Relaxed structures from a DFT study of B at the Σ5 (210)[001] symmetric tilt grain boundary in fcc Au

They can include metastable forms and reference structures, such as a clean host or a free molecule. Learned potentials proposed many of the starting structures, and made any amorphous part.

A periodic cell (Au115B), relaxed in r2SCAN with the first 14 atoms held:
116
Lattice="8.249 0 0 0 9.2226 0 0 0 27.4484" pbc="T T T"
Au 1.565 3.724 0.496
Au 4.618 3.721 0.494
Au 3.091 1.327 0.609
Au 7.217 8.387 0.556
Au 7.221 1.814 1.338
Au 5.208 6.375 1.347
Au 0.982 6.38 1.353
Au 0.982 1.768 26.095
Au 5.208 1.764 26.102
Au 7.221 6.426 26.11
Au 3.091 5.938 26.84
Au 7.217 3.776 26.893
Au 1.565 8.335 26.952
Au 4.618 8.333 26.954
Au 1.12 0.027 2.19
Au 5.063 0.028 2.194
Au 7.215 4.544 2.224
Au 3.092 4.742 2.517
Au 1.058 2.754 3.12
Au 5.126 2.757 3.117
Au 7.212 7.357 3.197
Au 3.095 7.458 3.169
Au 3.09 0.974 4.018
Au 7.216 0.906 4.059
Au 0.975 5.531 4.169
Au 5.202 5.528 4.172
Au 7.218 3.659 5.05
Au 1.035 8.303 4.997
Au 5.148 8.303 5.013
Au 3.085 3.666 5.113
Au 1.025 1.837 5.916
Au 5.153 1.848 5.886
Au 3.092 6.437 5.98
Au 7.204 6.446 6.004
Au 3.074 9.206 6.837
Au 7.23 9.215 6.824
Au 1.025 4.594 6.933
Au 5.153 4.597 6.945
Au 3.077 2.764 7.844
Au 7.221 2.78 7.834
Au 1.03 7.327 7.811
Au 5.137 7.355 7.825
Au 5.159 0.938 8.573
Au 1.017 0.929 8.682
Au 3.061 5.5 8.812
Au 7.236 5.508 8.803
Au 2.998 8.254 9.607
Au 7.281 8.265 9.573
Au 5.133 3.62 9.745
Au 1.029 3.633 9.77
Au 3.081 1.813 10.593
Au 7.205 1.891 10.604
Au 5.118 6.363 10.636
Au 1.019 6.369 10.825
Au 5.156 9.152 11.161
Au 0.977 0.168 11.481
Au 3.152 4.448 11.591
Au 7.157 4.577 11.562
Au 7.179 7.516 12.354
Au 3.073 7.683 12.447
B 1.874 5.884 12.82
Au 6.704 0.948 13.199
Au 3.767 1.034 13.239
Au 5.234 3.419 13.211
Au 0.995 3.963 13.353
Au 1.105 1.109 14.092
Au 6.882 5.535 14.231
Au 3.581 5.564 14.222
Au 0.969 7.228 14.4
Au 5.22 7.877 14.447
Au 7.282 2.842 15.133
Au 3.121 2.899 15.152
Au 3.127 9.209 15.814
Au 7.343 9.153 15.788
Au 1.072 4.747 16.085
Au 5.208 4.577 16.214
Au 5.221 1.768 16.794
Au 7.268 6.537 16.822
Au 3.137 6.553 16.806
Au 1.08 1.852 16.88
Au 5.205 8.294 17.633
Au 1.086 8.315 17.687
Au 3.108 3.747 17.898
Au 7.287 3.718 17.901
Au 7.246 0.922 18.647
Au 3.153 0.938 18.651
Au 1.063 5.612 18.79
Au 5.198 5.61 18.815
Au 5.183 2.786 19.643
Au 3.131 7.422 19.591
Au 7.25 7.424 19.607
Au 1.073 2.775 19.669
Au 1.06 0.013 20.508
Au 5.191 0.011 20.494
Au 7.247 4.648 20.627
Au 3.12 4.653 20.631
Au 7.239 1.861 21.448
Au 3.127 1.855 21.474
Au 1.049 6.485 21.54
Au 5.178 6.487 21.547
Au 3.116 8.301 22.332
Au 1.053 3.717 22.444
Au 5.173 3.715 22.445
Au 7.237 8.295 22.394
Au 0.997 0.936 23.272
Au 5.222 0.929 23.278
Au 7.231 5.535 23.393
Au 3.103 5.606 23.437
Au 7.229 2.754 24.254
Au 3.104 2.857 24.273
Au 1.068 7.379 24.326
Au 5.138 7.377 24.328
Au 3.099 0.143 24.935
Au 7.225 9.158 25.224
Au 1.126 4.642 25.255
Au 5.068 4.643 25.254

A periodic cell (Au116), relaxed in r2SCAN with the first 14 atoms held:
116
Lattice="8.249 0 0 0 9.2226 0 0 0 27.4484" pbc="T T T"
Au 1.565 3.724 0.496
Au 4.618 3.721 0.494
Au 3.091 1.327 0.609
Au 7.217 8.387 0.556
Au 7.221 1.814 1.338
Au 5.208 6.375 1.347
Au 0.982 6.38 1.353
Au 0.982 1.768 26.095
Au 5.208 1.764 26.102
Au 7.221 6.426 26.11
Au 3.091 5.938 26.84
Au 7.217 3.776 26.893
Au 1.565 8.335 26.952
Au 4.618 8.333 26.954
Au 1.121 0.029 2.186
Au 5.067 0.034 2.186
Au 7.221 4.545 2.215
Au 3.097 4.748 2.508
Au 1.063 2.757 3.113
Au 5.135 2.759 3.115
Au 3.099 7.466 3.15
Au 7.221 7.364 3.185
Au 3.099 0.982 4.004
Au 7.226 0.912 4.052
Au 0.988 5.535 4.159
Au 5.218 5.53 4.152
Au 7.232 3.662 5.036
Au 1.049 8.317 4.99
Au 5.16 8.313 4.989
Au 3.104 3.665 5.097
Au 1.043 1.846 5.906
Au 5.172 1.849 5.893
Au 3.115 6.451 5.94
Au 7.224 6.462 5.971
Au 3.106 0.011 6.815
Au 7.237 0.013 6.82
Au 1.045 4.6 6.904
Au 5.176 4.601 6.908
Au 3.111 2.763 7.83
Au 7.24 2.767 7.817
Au 1.057 7.373 7.752
Au 5.168 7.384 7.784
Au 5.178 0.947 8.626
Au 1.05 0.95 8.688
Au 3.122 5.521 8.735
Au 7.234 5.517 8.734
Au 3.064 8.304 9.57
Au 7.294 8.301 9.564
Au 5.185 3.63 9.719
Au 1.056 3.701 9.673
Au 1.06 6.472 10.536
Au 3.147 1.853 10.606
Au 7.221 1.855 10.61
Au 5.184 6.368 10.572
Au 5.183 9.089 11.214
Au 1.063 0.065 11.513
Au 3.218 4.574 11.537
Au 7.161 4.582 11.542
Au 1.062 2.799 12.388
Au 3.079 7.452 12.373
Au 7.295 7.453 12.367
Au 5.192 3.282 13.12
Au 3.657 0.889 13.227
Au 6.718 0.886 13.225
Au 1.069 5.454 13.164
Au 3.662 5.495 14.219
Au 6.723 5.501 14.226
Au 1.06 0.838 14.284
Au 5.184 7.895 14.325
Au 3.07 2.844 15.075
Au 7.285 2.839 15.085
Au 1.04 7.409 15.068
Au 1.05 4.677 15.937
Au 3.207 9.184 15.91
Au 7.146 9.191 15.911
Au 5.183 4.474 16.235
Au 3.14 6.463 16.837
Au 7.208 6.466 16.846
Au 5.171 1.757 16.88
Au 1.052 1.86 16.91
Au 5.173 8.243 17.735
Au 1.049 8.314 17.778
Au 3.057 3.695 17.875
Au 7.29 3.689 17.889
Au 3.114 0.91 18.715
Au 7.227 0.908 18.713
Au 1.046 5.563 18.761
Au 5.171 5.559 18.822
Au 3.104 7.373 19.621
Au 7.234 7.378 19.632
Au 1.052 2.761 19.697
Au 5.162 2.771 19.666
Au 1.039 9.211 20.545
Au 5.17 9.214 20.543
Au 3.101 4.621 20.631
Au 7.234 4.624 20.63
Au 3.11 1.841 21.509
Au 7.221 1.85 21.477
Au 1.038 6.457 21.543
Au 5.167 6.461 21.553
Au 3.101 8.276 22.353
Au 7.227 8.272 22.413
Au 1.044 3.704 22.461
Au 5.158 3.702 22.458
Au 0.983 0.922 23.287
Au 5.216 0.919 23.298
Au 7.224 5.522 23.396
Au 3.098 5.591 23.44
Au 7.22 2.752 24.265
Au 3.099 2.855 24.296
Au 1.064 7.369 24.335
Au 5.13 7.37 24.334
Au 3.093 0.14 24.94
Au 7.223 9.155 25.233
Au 1.123 4.643 25.262
Au 5.068 4.644 25.26

A slab (Au116B), relaxed in r2SCAN with the first 14 atoms held:
117
Lattice="8.249 0 0 0 9.2226 0 0 0 39.73" pbc="T T F"
Au 5.315 1.647 18.042
Au 1.077 1.665 17.986
Au 7.352 6.333 17.99
Au 7.306 3.704 18.808
Au 3.163 5.833 18.756
Au 1.633 8.233 18.85
Au 4.664 8.226 18.871
Au 1.645 3.607 19.847
Au 4.696 3.619 19.857
Au 7.263 8.276 19.896
Au 3.159 1.224 19.983
Au 7.235 1.705 20.655
Au 1.012 6.257 20.672
Au 5.258 6.273 20.717
Au 1.115 0.756 6.346
B 1.121 2.827 6.634
Au 7.307 2.669 7.047
Au 3.183 2.663 7.052
Au 1.121 7.329 7.114
Au 1.123 4.64 7.686
Au 3.263 8.982 7.813
Au 7.223 8.973 7.804
Au 5.245 4.335 7.906
Au 5.25 1.574 8.568
Au 3.271 6.246 8.624
Au 7.222 6.242 8.618
Au 1.13 1.725 9.089
Au 5.248 8.089 9.549
Au 3.189 3.6 9.792
Au 7.317 3.594 9.797
Au 1.125 8.171 9.789
Au 3.288 0.796 10.635
Au 7.215 0.792 10.624
Au 1.127 5.441 10.597
Au 5.257 5.447 10.615
Au 3.208 7.252 11.504
Au 7.298 7.259 11.517
Au 5.249 2.666 11.576
Au 1.141 2.706 11.674
Au 3.21 4.529 12.522
Au 7.302 4.536 12.514
Au 1.121 9.123 12.453
Au 5.255 9.082 12.46
Au 3.204 1.74 13.431
Au 7.303 1.755 13.391
Au 5.256 6.345 13.425
Au 1.128 6.351 13.412
Au 3.188 8.164 14.256
Au 7.313 8.162 14.314
Au 1.14 3.619 14.383
Au 5.25 3.602 14.383
Au 1.072 0.822 15.181
Au 5.308 0.817 15.206
Au 7.31 5.425 15.286
Au 3.201 5.488 15.331
Au 7.308 2.658 16.184
Au 3.212 2.754 16.226
Au 1.166 7.264 16.218
Au 5.226 7.272 16.241
Au 3.181 0.037 16.84
Au 7.317 9.058 17.131
Au 1.223 4.53 17.157
Au 5.159 4.566 17.19
Au 1.154 9.145 21.529
Au 7.261 4.433 21.582
Au 5.12 9.131 21.56
Au 3.146 4.647 21.864
Au 1.095 2.647 22.454
Au 5.172 2.647 22.481
Au 7.273 7.252 22.536
Au 3.122 7.361 22.502
Au 3.132 0.875 23.343
Au 7.268 0.811 23.381
Au 1.027 5.428 23.506
Au 5.259 5.433 23.521
Au 1.081 8.207 24.349
Au 5.197 8.203 24.348
Au 3.139 3.565 24.447
Au 7.267 3.555 24.384
Au 1.09 1.735 25.25
Au 5.193 1.735 25.256
Au 3.141 6.347 25.293
Au 7.271 6.352 25.35
Au 7.265 9.136 26.138
Au 3.144 9.124 26.177
Au 1.069 4.498 26.265
Au 5.222 4.497 26.269
Au 7.272 2.663 27.134
Au 1.108 7.27 27.128
Au 5.184 7.272 27.128
Au 3.146 2.671 27.175
Au 5.21 0.848 28.011
Au 1.087 0.85 28.011
Au 3.149 5.372 28.097
Au 7.272 5.367 28.155
Au 7.273 8.171 28.875
Au 3.146 8.181 28.997
Au 1.1 3.587 29.095
Au 5.2 3.585 29.097
Au 1.1 6.33 29.845
Au 5.194 6.329 29.845
Au 3.15 1.796 29.899
Au 7.275 1.816 29.876
Au 1.026 9.094 30.626
Au 5.27 9.092 30.624
Au 7.271 4.464 31.238
Au 1.793 4.395 31.824
Au 4.502 4.399 31.833
Au 3.148 6.894 31.913
Au 0.407 2.134 32.389
Au 5.884 2.132 32.384
Au 0.389 6.667 32.546
Au 5.905 6.668 32.545
Au 3.145 2.134 32.719
Au 7.271 9.019 32.835
Au 1.785 9 33.263
Au 4.506 9.001 33.261

A slab (Au116B), relaxed in r2SCAN with the first 14 atoms held:
117
Lattice="8.249 0 0 0 9.2226 0 0 0 39.73" pbc="T T F"
Au 5.315 1.647 18.042
Au 1.077 1.665 17.986
Au 7.352 6.333 17.99
Au 7.306 3.704 18.808
Au 3.163 5.833 18.756
Au 1.633 8.233 18.85
Au 4.664 8.226 18.871
Au 1.645 3.607 19.847
Au 4.696 3.619 19.857
Au 7.263 8.276 19.896
Au 3.159 1.224 19.983
Au 7.235 1.705 20.655
Au 1.012 6.257 20.672
Au 5.258 6.273 20.717
Au 1.129 0.735 6.416
Au 3.208 2.417 6.932
Au 7.436 2.558 7.14
Au 1.096 7.285 7.135
Au 1.077 4.562 7.642
Au 5.316 4.261 7.708
B 3.184 4.362 7.667
Au 7.21 8.943 7.801
Au 3.322 8.958 7.779
Au 7.167 6.207 8.54
Au 3.346 6.289 8.553
Au 5.289 1.549 8.684
Au 1.173 1.77 9.005
Au 5.264 8.081 9.604
Au 3.174 3.634 9.833
Au 7.317 3.636 9.753
Au 1.14 8.179 9.791
Au 3.259 0.802 10.631
Au 7.279 0.804 10.625
Au 5.267 5.426 10.631
Au 1.107 5.455 10.671
Au 3.214 7.231 11.492
Au 7.301 7.258 11.516
Au 1.123 2.685 11.647
Au 5.258 2.655 11.556
Au 5.259 9.093 12.443
Au 7.297 4.522 12.516
Au 1.134 9.122 12.46
Au 3.213 4.523 12.566
Au 3.21 1.736 13.428
Au 7.301 1.746 13.403
Au 1.131 6.36 13.437
Au 5.259 6.351 13.438
Au 3.202 8.167 14.248
Au 7.313 8.169 14.306
Au 1.138 3.612 14.367
Au 5.257 3.598 14.375
Au 1.076 0.823 15.185
Au 5.308 0.814 15.213
Au 7.311 5.421 15.287
Au 3.201 5.495 15.361
Au 7.31 2.658 16.184
Au 3.21 2.753 16.217
Au 1.163 7.272 16.217
Au 5.232 7.275 16.242
Au 3.182 0.038 16.842
Au 7.319 9.058 17.134
Au 1.219 4.526 17.156
Au 5.16 4.559 17.189
Au 1.155 9.146 21.528
Au 7.261 4.434 21.581
Au 5.119 9.132 21.558
Au 3.146 4.647 21.865
Au 1.096 2.649 22.455
Au 5.172 2.649 22.479
Au 7.274 7.254 22.536
Au 3.123 7.361 22.499
Au 3.132 0.877 23.343
Au 7.269 0.812 23.381
Au 1.029 5.43 23.506
Au 5.259 5.435 23.522
Au 1.084 8.211 24.35
Au 5.199 8.207 24.347
Au 3.142 3.568 24.449
Au 7.269 3.557 24.383
Au 1.092 1.739 25.252
Au 5.197 1.74 25.254
Au 3.143 6.353 25.291
Au 7.274 6.356 25.349
Au 7.267 9.141 26.139
Au 3.147 9.13 26.176
Au 1.073 4.503 26.266
Au 5.225 4.503 26.27
Au 7.277 2.668 27.134
Au 1.111 7.277 27.128
Au 5.188 7.279 27.127
Au 3.151 2.676 27.178
Au 1.093 0.856 28.012
Au 5.213 0.855 28.01
Au 3.155 5.38 28.096
Au 7.277 5.374 28.154
Au 7.278 8.179 28.874
Au 3.152 8.19 28.999
Au 1.106 3.595 29.096
Au 5.206 3.593 29.097
Au 1.107 6.338 29.844
Au 5.2 6.338 29.844
Au 3.155 1.803 29.903
Au 7.281 1.824 29.876
Au 1.03 9.098 30.627
Au 5.279 9.102 30.625
Au 7.281 4.476 31.236
Au 1.803 4.406 31.824
Au 4.512 4.409 31.835
Au 3.158 6.904 31.919
Au 0.418 2.144 32.385
Au 5.894 2.143 32.383
Au 0.4 6.68 32.544
Au 5.916 6.68 32.543
Au 3.156 2.146 32.723
Au 7.281 9.03 32.836
Au 1.796 9.012 33.263
Au 4.517 9.013 33.263

A slab (Au116B), relaxed in r2SCAN with the first 14 atoms held:
117
Lattice="8.249 0 0 0 9.2226 0 0 0 39.73" pbc="T T F"
Au 5.315 1.647 18.042
Au 1.077 1.665 17.986
Au 7.352 6.333 17.99
Au 7.306 3.704 18.808
Au 3.163 5.833 18.756
Au 1.633 8.233 18.85
Au 4.664 8.226 18.871
Au 1.645 3.607 19.847
Au 4.696 3.619 19.857
Au 7.263 8.276 19.896
Au 3.159 1.224 19.983
Au 7.235 1.705 20.655
Au 1.012 6.257 20.672
Au 5.258 6.273 20.717
Au 1.141 0.426 6.604
Au 3.106 2.235 7.168
Au 7.439 2.245 7.187
Au 1.149 7.047 7.307
Au 3.646 8.669 7.355
Au 6.891 8.677 7.355
Au 5.269 3.822 7.629
Au 3.6 5.921 7.741
Au 6.945 5.918 7.689
Au 1.147 4.343 7.836
B 5.276 7.254 7.756
Au 5.264 1.344 8.787
Au 1.151 1.693 9.082
Au 3.23 3.684 9.685
Au 7.31 3.695 9.693
Au 5.268 7.994 9.794
Au 1.147 8.2 9.825
Au 1.149 5.467 10.542
Au 5.268 5.377 10.643
Au 3.238 0.783 10.704
Au 7.298 0.777 10.684
Au 5.268 2.638 11.491
Au 3.193 7.174 11.522
Au 7.347 7.18 11.525
Au 1.153 2.708 11.64
Au 3.215 4.478 12.486
Au 7.323 4.488 12.481
Au 1.135 9.11 12.495
Au 5.269 9.077 12.476
Au 7.304 1.755 13.409
Au 1.137 6.323 13.412
Au 5.268 6.331 13.449
Au 3.222 1.736 13.459
Au 5.255 3.587 14.348
Au 7.32 8.15 14.314
Au 3.203 8.154 14.262
Au 1.15 3.597 14.365
Au 1.07 0.818 15.197
Au 5.319 0.809 15.226
Au 7.319 5.402 15.274
Au 3.202 5.467 15.32
Au 7.306 2.661 16.19
Au 3.216 2.756 16.238
Au 1.17 7.258 16.21
Au 5.226 7.262 16.247
Au 3.182 0.038 16.845
Au 7.319 9.054 17.134
Au 1.221 4.53 17.153
Au 5.161 4.563 17.183
Au 1.154 9.147 21.528
Au 7.258 4.434 21.58
Au 5.119 9.132 21.559
Au 3.145 4.647 21.864
Au 1.093 2.65 22.457
Au 5.17 2.647 22.477
Au 7.271 7.254 22.535
Au 3.122 7.362 22.495
Au 3.129 0.877 23.341
Au 7.267 0.811 23.381
Au 1.024 5.429 23.505
Au 5.256 5.433 23.522
Au 1.08 8.209 24.347
Au 5.195 8.206 24.349
Au 3.137 3.566 24.446
Au 7.265 3.556 24.383
Au 1.087 1.737 25.252
Au 5.193 1.738 25.253
Au 3.139 6.351 25.288
Au 7.271 6.356 25.348
Au 7.264 9.138 26.139
Au 3.142 9.127 26.175
Au 1.068 4.502 26.263
Au 5.22 4.501 26.266
Au 7.272 2.664 27.134
Au 1.107 7.274 27.127
Au 5.183 7.275 27.128
Au 3.146 2.672 27.175
Au 1.088 0.852 28.012
Au 5.209 0.851 28.008
Au 3.149 5.376 28.094
Au 7.271 5.371 28.152
Au 7.272 8.174 28.876
Au 3.146 8.186 28.997
Au 1.099 3.591 29.089
Au 5.202 3.589 29.091
Au 1.101 6.333 29.842
Au 5.192 6.333 29.843
Au 3.149 1.802 29.899
Au 7.276 1.818 29.876
Au 1.025 9.094 30.627
Au 5.27 9.097 30.623
Au 7.269 4.463 31.242
Au 1.79 4.393 31.818
Au 4.499 4.397 31.826
Au 3.145 6.892 31.915
Au 0.404 2.132 32.389
Au 5.881 2.131 32.381
Au 0.387 6.667 32.542
Au 5.902 6.667 32.543
Au 3.143 2.132 32.716
Au 7.268 9.017 32.837
Au 1.782 8.999 33.265
Au 4.503 8.999 33.259

A slab (Au116B), relaxed in r2SCAN with the first 14 atoms held:
117
Lattice="8.249 0 0 0 9.2226 0 0 0 39.73" pbc="T T F"
Au 5.315 1.647 18.042
Au 1.077 1.665 17.986
Au 7.352 6.333 17.99
Au 7.306 3.704 18.808
Au 3.163 5.833 18.756
Au 1.633 8.233 18.85
Au 4.664 8.226 18.871
Au 1.645 3.607 19.847
Au 4.696 3.619 19.857
Au 7.263 8.276 19.896
Au 3.159 1.224 19.983
Au 7.235 1.705 20.655
Au 1.012 6.257 20.672
Au 5.258 6.273 20.717
B 3.296 1.045 6.439
Au 1.281 0.676 6.452
Au 5.297 1.33 6.89
Au 3.07 3.031 7.016
Au 7.629 2.553 7.15
Au 3.677 8.367 7.24
Au 1.186 7.189 7.253
Au 7.286 8.952 7.807
Au 5.458 4.095 7.914
Au 1.059 4.554 7.974
Au 3.441 5.968 8.485
Au 7.178 6.248 8.651
Au 1.191 1.724 9.084
Au 5.218 8.104 9.527
Au 3.246 3.502 9.818
Au 1.116 8.212 9.822
Au 7.361 3.576 9.871
Au 3.323 0.732 10.553
Au 7.19 0.771 10.582
Au 5.255 5.383 10.612
Au 1.157 5.475 10.715
Au 3.229 7.238 11.462
Au 7.271 7.242 11.513
Au 5.263 2.606 11.555
Au 1.165 2.672 11.69
Au 5.248 9.074 12.422
Au 3.236 4.51 12.528
Au 1.138 9.112 12.476
Au 7.298 4.521 12.552
Au 3.22 1.731 13.432
Au 7.306 1.743 13.379
Au 5.253 6.343 13.422
Au 1.141 6.359 13.436
Au 3.214 8.159 14.255
Au 7.308 8.162 14.3
Au 1.152 3.613 14.388
Au 5.253 3.594 14.392
Au 1.075 0.822 15.177
Au 5.314 0.807 15.2
Au 7.312 5.421 15.293
Au 3.201 5.482 15.342
Au 7.308 2.648 16.184
Au 3.213 2.753 16.241
Au 1.166 7.271 16.212
Au 5.228 7.268 16.248
Au 3.182 0.04 16.841
Au 7.317 9.056 17.13
Au 1.219 4.531 17.158
Au 5.16 4.565 17.192
Au 1.154 9.149 21.528
Au 7.259 4.434 21.581
Au 5.119 9.132 21.557
Au 3.146 4.648 21.863
Au 5.171 2.648 22.478
Au 1.095 2.651 22.458
Au 7.273 7.254 22.537
Au 3.122 7.362 22.499
Au 3.131 0.877 23.344
Au 7.269 0.813 23.38
Au 1.027 5.43 23.504
Au 5.258 5.436 23.521
Au 1.082 8.211 24.349
Au 5.197 8.207 24.348
Au 3.14 3.568 24.447
Au 7.268 3.558 24.383
Au 1.09 1.738 25.253
Au 5.196 1.74 25.253
Au 3.142 6.351 25.291
Au 7.273 6.357 25.349
Au 7.266 9.141 26.138
Au 3.145 9.129 26.176
Au 1.071 4.504 26.265
Au 5.223 4.503 26.268
Au 7.275 2.668 27.134
Au 1.11 7.277 27.127
Au 5.186 7.278 27.128
Au 3.149 2.676 27.176
Au 1.091 0.856 28.012
Au 5.212 0.854 28.009
Au 3.153 5.379 28.096
Au 7.275 5.374 28.154
Au 7.276 8.177 28.875
Au 3.15 8.189 28.998
Au 1.103 3.594 29.093
Au 5.205 3.592 29.095
Au 1.105 6.337 29.844
Au 5.197 6.336 29.845
Au 3.152 1.804 29.901
Au 7.279 1.822 29.877
Au 1.027 9.098 30.626
Au 5.275 9.101 30.623
Au 7.277 4.468 31.239
Au 1.798 4.397 31.82
Au 4.508 4.401 31.831
Au 3.154 6.895 31.919
Au 0.413 2.137 32.391
Au 5.891 2.136 32.387
Au 0.396 6.67 32.546
Au 5.912 6.671 32.544
Au 3.152 2.138 32.72
Au 7.277 9.022 32.836
Au 1.792 9.004 33.261
Au 4.513 9.004 33.26

A slab (Au115B), relaxed in r2SCAN with the first 14 atoms held:
116
Lattice="8.249 0 0 0 9.2226 0 0 0 39.73" pbc="T T F"
Au 5.315 1.647 18.042
Au 1.077 1.665 17.986
Au 7.352 6.333 17.99
Au 7.306 3.704 18.808
Au 3.163 5.833 18.756
Au 1.633 8.233 18.85
Au 4.664 8.226 18.871
Au 1.645 3.607 19.847
Au 4.696 3.619 19.857
Au 7.263 8.276 19.896
Au 3.159 1.224 19.983
Au 7.235 1.705 20.655
Au 1.012 6.257 20.672
Au 5.258 6.273 20.717
Au 0.64 0.606 7.091
Au 7.274 2.883 7.287
Au 0.878 7.107 7.319
Au 6.548 8.288 7.336
Au 2.686 2.275 7.377
Au 4.76 4.07 7.756
Au 3.114 8.759 7.78
Au 1.182 4.458 7.889
Au 6.881 5.685 8.011
B 7.129 0.942 8.175
Au 5.064 1.367 8.435
Au 3.205 6.168 8.694
Au 5.142 7.988 9.679
Au 3.078 3.518 9.877
Au 7.416 3.638 9.941
Au 1.193 8.176 9.858
Au 7.377 0.806 10.3
Au 3.21 0.798 10.624
Au 5.274 5.362 10.576
Au 1.134 5.448 10.734
Au 5.267 2.603 11.505
Au 7.286 7.249 11.462
Au 1.138 2.562 11.618
Au 3.226 7.207 11.604
Au 5.316 9.087 12.395
Au 1.079 9.08 12.479
Au 3.219 4.459 12.559
Au 7.302 4.514 12.569
Au 7.291 1.712 13.327
Au 3.214 1.692 13.418
Au 5.268 6.333 13.422
Au 1.127 6.34 13.464
Au 7.301 8.135 14.326
Au 3.21 8.154 14.287
Au 1.128 3.577 14.377
Au 5.261 3.564 14.368
Au 1.061 0.807 15.174
Au 5.311 0.797 15.184
Au 7.306 5.4 15.298
Au 3.207 5.466 15.325
Au 7.304 2.637 16.183
Au 3.21 2.752 16.204
Au 1.176 7.258 16.234
Au 5.222 7.263 16.256
Au 3.183 0.053 16.848
Au 7.315 9.058 17.131
Au 1.225 4.525 17.16
Au 5.158 4.554 17.188
Au 1.156 9.146 21.529
Au 7.261 4.435 21.58
Au 5.122 9.133 21.562
Au 3.145 4.65 21.863
Au 1.096 2.652 22.454
Au 5.173 2.651 22.479
Au 7.272 7.255 22.535
Au 3.125 7.363 22.504
Au 3.132 0.88 23.34
Au 7.27 0.814 23.38
Au 1.028 5.433 23.506
Au 5.258 5.436 23.522
Au 1.081 8.212 24.348
Au 3.141 3.571 24.446
Au 7.269 3.561 24.384
Au 5.199 8.209 24.351
Au 1.091 1.742 25.249
Au 5.196 1.742 25.253
Au 3.143 6.353 25.293
Au 7.273 6.359 25.349
Au 7.267 9.144 26.137
Au 3.145 9.132 26.174
Au 1.071 4.506 26.265
Au 5.224 4.505 26.269
Au 7.276 2.671 27.134
Au 1.111 7.279 27.127
Au 5.187 7.28 27.128
Au 3.149 2.678 27.174
Au 1.091 0.859 28.009
Au 5.213 0.858 28.008
Au 3.152 5.381 28.097
Au 7.276 5.375 28.156
Au 7.276 8.181 28.873
Au 3.151 8.191 28.996
Au 1.104 3.597 29.094
Au 5.203 3.595 29.095
Au 1.103 6.341 29.843
Au 5.197 6.34 29.844
Au 3.153 1.805 29.898
Au 7.279 1.826 29.874
Au 1.03 9.103 30.624
Au 5.274 9.105 30.622
Au 7.275 4.476 31.24
Au 1.797 4.408 31.824
Au 4.506 4.411 31.833
Au 3.152 6.906 31.914
Au 0.411 2.147 32.385
Au 5.888 2.145 32.38
Au 0.393 6.681 32.544
Au 5.909 6.681 32.543
Au 3.15 2.147 32.718
Au 7.275 9.032 32.832
Au 1.789 9.014 33.261
Au 4.509 9.014 33.258

A slab (Au115), relaxed in r2SCAN with the first 14 atoms held:
115
Lattice="8.249 0 0 0 9.2226 0 0 0 39.73" pbc="T T F"
Au 5.315 1.647 18.042
Au 1.077 1.665 17.986
Au 7.352 6.333 17.99
Au 7.306 3.704 18.808
Au 3.163 5.833 18.756
Au 1.633 8.233 18.85
Au 4.664 8.226 18.871
Au 1.645 3.607 19.847
Au 4.696 3.619 19.857
Au 7.263 8.276 19.896
Au 3.159 1.224 19.983
Au 7.235 1.705 20.655
Au 1.012 6.257 20.672
Au 5.258 6.273 20.717
Au 1.138 0.842 6.8
Au 1.135 7.275 7.235
Au 3.09 2.596 7.288
Au 7.434 2.596 7.303
Au 1.138 4.508 7.854
Au 3.319 8.935 7.907
Au 7.206 8.939 7.908
Au 5.263 4.268 7.995
Au 3.309 6.196 8.626
Au 7.213 6.195 8.624
Au 5.258 1.538 8.71
Au 5.263 8.059 9.666
Au 3.138 3.593 9.831
Au 7.38 3.598 9.844
Au 1.133 8.268 9.801
Au 3.198 0.839 10.611
Au 7.32 0.843 10.61
Au 5.259 5.434 10.667
Au 1.135 5.465 10.658
Au 3.199 7.269 11.519
Au 7.321 7.274 11.534
Au 1.139 2.626 11.553
Au 5.25 2.647 11.565
Au 3.192 4.513 12.526
Au 7.324 4.521 12.528
Au 1.129 9.127 12.464
Au 5.263 9.099 12.457
Au 3.197 1.749 13.419
Au 7.312 1.762 13.385
Au 1.13 6.358 13.437
Au 5.258 6.353 13.429
Au 3.198 8.171 14.273
Au 7.317 8.166 14.331
Au 1.139 3.606 14.374
Au 5.252 3.6 14.367
Au 1.076 0.822 15.178
Au 5.307 0.82 15.201
Au 7.31 5.417 15.284
Au 3.202 5.48 15.321
Au 7.308 2.656 16.182
Au 3.213 2.758 16.216
Au 1.175 7.261 16.227
Au 5.225 7.269 16.243
Au 3.184 0.051 16.85
Au 7.317 9.059 17.132
Au 1.225 4.53 17.163
Au 5.159 4.561 17.183
Au 1.153 9.148 21.53
Au 7.261 4.435 21.582
Au 5.122 9.133 21.56
Au 3.146 4.648 21.864
Au 1.096 2.65 22.455
Au 5.173 2.65 22.481
Au 7.273 7.255 22.537
Au 3.123 7.363 22.499
Au 3.133 0.88 23.34
Au 7.269 0.814 23.38
Au 1.027 5.432 23.504
Au 5.258 5.437 23.521
Au 1.081 8.212 24.349
Au 5.197 8.209 24.349
Au 3.139 3.57 24.447
Au 7.268 3.56 24.384
Au 1.09 1.741 25.251
Au 5.196 1.742 25.255
Au 3.142 6.353 25.291
Au 7.273 6.358 25.35
Au 7.267 9.143 26.138
Au 3.144 9.132 26.173
Au 1.071 4.507 26.264
Au 5.224 4.506 26.268
Au 7.274 2.672 27.133
Au 1.109 7.279 27.127
Au 5.186 7.281 27.128
Au 3.148 2.68 27.175
Au 1.089 0.86 28.011
Au 5.21 0.858 28.008
Au 3.151 5.383 28.097
Au 7.274 5.378 28.157
Au 7.275 8.182 28.875
Au 3.149 8.194 28.995
Au 1.101 3.599 29.091
Au 5.203 3.598 29.094
Au 1.105 6.342 29.843
Au 5.195 6.342 29.846
Au 3.151 1.808 29.898
Au 7.277 1.827 29.874
Au 1.028 9.104 30.624
Au 5.273 9.106 30.622
Au 7.273 4.474 31.24
Au 1.795 4.405 31.821
Au 4.504 4.408 31.832
Au 3.15 6.901 31.918
Au 0.409 2.144 32.387
Au 5.887 2.142 32.382
Au 0.391 6.677 32.544
Au 5.907 6.677 32.547
Au 3.148 2.143 32.717
Au 7.273 9.028 32.833
Au 1.787 9.011 33.261
Au 4.508 9.01 33.258
